Ag4In4S6TeSe (space group P1) was studied in GGA-PBEsol, where its ΔE_f equals -0.4 eV atom⁻¹.